Crystal & Space group & Functional & Static dielectric constant \\
\hline
ZnAl3SiN5 & P2221 & r²SCAN & 8.4 \\